Simulation summary

DFT (r2SCAN) gives rhombohedral Al1 C1 Cr1 V1 (space group R3m, no. 160) a C 2p PDOS per atom integrated over occupied states of 3.2 and an occupied C 2p band center relative to the Fermi level of -4.82 eV. r2SCAN+U predicts that cubic O6 Rb2 Ta1 U1 (space group Fm-3m, no. 225) has a shortest Ta–O bond length of 2.01 Å, a shortest U–O bond length of 2.18 Å and a shortest Rb–O bond length of 2.96 Å. DFT (r2SCAN) gives rhombohedral Ca3 Rh8 Sc1 (space group R3m, no. 160) a volume of 17.2 Å3/atom. r2SCAN+rVV10 gives orthorhombic Cu1 Mn1 Te3 Y1 (space group Cmcm, no. 63) a Bader volume averaged over Y sites of 16.0 Å³, a Bader volume averaged over Cu sites of 14.8 Å³, a Bader volume averaged over Mn sites of 15.9 Å³ and a Bader volume averaged over Te sites of 40.9 Å³. DFT (r2SCAN) predicts that monoclinic Cd1 In1 Na2 O4 (space group P2/m, no. 10) has a shortest In–O bond length of 2.18 Å, a shortest Cd–O bond length of 2.26 Å and a shortest Na–O bond length of 2.39 Å. r2SCAN+rVV10 gives triclinic Br1 Cl1 Nb1 S2 (space group P-1, no. 2) a stiffness coefficient c24 of 0.0 GPa, a stiffness coefficient c25 of -0.1 GPa, a stiffness coefficient c26 of -12.0 GPa, a stiffness coefficient c34 of -0.3 GPa, a stiffness coefficient c35 of -0.4 GPa and a stiffness coefficient c36 of -1.2 GPa. DFT (r2SCAN) gives tetragonal Ga1 Pd9 Sb2 (space group P4/mmm, no. 123) a D(EF) of 0.35 per eV per atom. r2SCAN+U+rVV10 gives monoclinic Br6 Cs1 Pb1 V1 (space group C2, no. 5) a ΔHf of -1.23 eV atom⁻¹. DFT (r2SCAN) gives orthorhombic Ca1 Pt2 Zn5 (space group Immm, no. 71) a shortest Pt–Zn bond length of 2.49 Å and a shortest Ca–Pt bond length of 3.09 Å. DFT (r2SCAN) predicts that tetragonal Cu1 Mn1 Ni2 (space group I-4m2, no. 119) has a reflectivity (450 nm) of 61 %, a reflectivity (550 nm) of 62 %, a reflectivity (633 nm) of 65 % and a reflectivity (650 nm) of 65 %. DFT (r2SCAN) gives CaZrPd6 (space group P4/mmm) a Zr quadrupolar coupling constant CQ (absolute value) of 2.00 MHz and a highest pure quadrupole resonance frequency of zirconium of 0.600 MHz. DFT (r2SCAN) gives trigonal F6 Li1 Nb1 Tl1 (space group P-31c, no. 163) a density-of-states mass of conduction electrons of 17 m_0, a Nc at 300 K of 1.8e+21 cm^-3, a separation between the lowest conduction band and the next one of the same spin of 0.00 eV, an energy separation to the opposite-spin conduction band minimum of 0.45 eV, a valence band DOS mass of 26 m_0 and an effective density of states at the valence band edge at 300 K of 3.4e+21 cm^-3. DFT (r2SCAN) predicts that tetragonal Cu1 Hf2 Ni9 (space group P4/mmm, no. 123) has a Hf 5d PDOS per atom integrated over occupied states of 3.3, an occupied Hf 5d band center relative to the Fermi level of -3.20 eV, a Ni 3d PDOS per atom integrated over occupied states of 8.9, an occupied Ni 3d band center relative to the Fermi level of -1.96 eV, a Cu 3d PDOS per atom integrated over occupied states of 9.7 and an occupied Cu 3d band center relative to the Fermi level of -2.72 eV. DFT (r2SCAN) predicts that CaYIn (space group P3m1) has a Ca 3d partial density of states at the Fermi level per eV per Ca atom of 0.14, an Y 4d partial density of states at the Fermi level per eV per Y atom of 0.29, an In 5s partial density of states at the Fermi level per eV per In atom of 0.004 and an In 5p partial density of states at the Fermi level per eV per In atom of 0.092. r2SCAN+rVV10 predicts that orthorhombic Cs2 In1 P2 Rb1 (space group Ibam, no. 72) has a density-of-states mass of conduction electrons of 0.22 m_0, a Nc at 300 K of 2.6e+18 cm^-3, a CB1–CB2 separation of 0.45 eV, a hole effective mass of 1.5 m_0, a valence band DOS mass of 2.5 m_0 and an effective density of states at the valence band edge at 300 K of 1e+20 cm^-3. DFT (r2SCAN) gives tetragonal S3 Y4 Zn1 (space group I4/mmm, no. 139) an ε2^inter(0.5 eV) of 46, an ε2^inter(0.75 eV) of 24, an ε2^inter(1 eV) of 19, an ε2^inter(1.25 eV) of 16, an ε2^inter(1.5 eV) of 14 and an ε2^inter(2 eV) of 10. DFT (r2SCAN) predicts that orthorhombic Al3 Ba4 Si1 (space group Pmm2, no. 25) has a volume scaling exponent of the magnetic moment of 0.21 and a bulk modulus under hydrostatic loading of 24.4 GPa. r2SCAN+rVV10 predicts that orthorhombic Bi1 In1 La4 O1 (space group Cmcm, no. 63) has a worst-axis ρ0λ of 45.1 ×10⁻¹⁶ Ω m² and a spin polarization of the current of 27 %. DFT (r2SCAN) gives orthorhombic Ru6 Ta5 V1 (space group Immm, no. 71) a stiffness coefficient c11 of 358 GPa, a stiffness coefficient c12 of 178 GPa, a stiffness coefficient c13 of 205 GPa, a stiffness coefficient c22 of 387 GPa, a stiffness coefficient c23 of 212 GPa and a stiffness coefficient c33 of 362 GPa. r2SCAN+rVV10 shifted to the HSE06 gap predicts that monoclinic Cl3 Cu1 Fr1 (space group C2/c, no. 15) has a refractive index at 589 nm for light polarized at 35° to a of 1.81, a real part of the refractive index for E ∥ b at 589 nm of 1.90 and a refractive index (589 nm, 39° from c) of 1.97. DFT (r2SCAN) predicts that tetragonal tungsten bronze Ba3ZrNb4O15 has a ΔHf of -3.20 eV atom⁻¹. DFT (r2SCAN) predicts that hexagonal Ag5 Ba1 (space group P6/mmm, no. 191) has a principal EFG component Vzz at the Ba site of 10.2 ×10²¹ V/m², an EFG asymmetry (Ba) of 0.00, a Ba quadrupolar coupling constant CQ (absolute value) of 58.4 MHz and a highest pure quadrupole resonance frequency of barium of 29.2 MHz. hybrid DFT (HSE06) gives rhombohedral Hg1 Se1 Sn1 (space group R3m, no. 160) a computed band-gap energy of 1.58 eV. DFT (r2SCAN) predicts that V6CrMn2 (space group C2/m) has a principal EFG component Vzz at the Cr site of 0.82 ×10²¹ V/m², an EFG asymmetry (Cr) of 0.51, a Cr quadrupolar coupling constant CQ (absolute value) of 2.99 MHz, a highest pure quadrupole resonance frequency of chromium of 1.56 MHz, a principal EFG component Vzz at the Mn site of 2.44 ×10²¹ V/m² and an EFG asymmetry (Mn) of 0.09. r2SCAN+rVV10 predicts that CaMgSb2 (space group Pnma) has a wavelength of the reflectance dip of 560 nm and a reflectance at the dip of 35 %. DFT (r2SCAN) predicts that rhombohedral Ba1 H2 O10 V2 Zn3 (space group R-3m, no. 166) has a Ba 5p PDOS per atom integrated over occupied states of 5.9, a band center ε_5p − E_VBM of occupied Ba states of -10.93 eV, a Zn 3d PDOS per atom integrated over occupied states of 9.9, a band center ε_3d − E_VBM of occupied Zn states of -4.30 eV, a V 3d PDOS per atom integrated over occupied states of 3.0 and a band center ε_3d − E_VBM of occupied V states of -3.33 eV. DFT (r2SCAN) predicts that Ca2PtGa10 (space group I4/mmm) has a ΔHf of -0.48 eV atom⁻¹. r2SCAN shifted to the HSE06 gap + SOC predicts that cubic Cs2 F6 Sc1 Tl1 (space group Fm-3m, no. 225) has a refractive index n (λ → ∞) of 1.61, an ion-clamped dielectric constant of 2.60, a real refractive index (589 nm) of 1.63, an Abbe's number of 44, a threshold energy for direct absorption of 1 per micrometer of 6.02 eV and a computed blueshift of the absorption onset from the bandgap of 0.11 eV. DFT (r2SCAN) gives monoclinic As4 Hf1 Ni4 Ti1 Zr1 (space group Pm, no. 6) a Bader volume averaged over Hf sites of 13.4 Å³, a Bader volume averaged over Zr sites of 13.4 Å³, a Bader volume averaged over Ti sites of 10.5 Å³, a Bader volume averaged over Ni sites of 12.9 Å³ and a Bader volume averaged over As sites of 20.4 Å³. DFT (r2SCAN) gives hexagonal As2 Ni1 Ti6 (space group P-62m, no. 189) a ΔHf of -0.74 eV atom⁻¹. DFT (r2SCAN) gives Ca6Sn2O (space group P-3m1) a principal EFG component Vzz at the O site of -0.96 ×10²¹ V/m², an EFG asymmetry (O) of 0.00, an O quadrupolar coupling constant CQ (absolute value) of 0.593 MHz and a highest pure quadrupole resonance frequency of oxygen of 0.178 MHz. DFT (r2SCAN) gives cubic Au1 Ca1 Cu4 (space group F-43m, no. 216) a volume-normalised absorption cross-section of a small spherical particle in water over 400–700 nm of 21 μm²/μm³ and a volume-normalised absorption cross-section of a small spherical particle in water over 700–1350 nm of 4.6 μm²/μm³.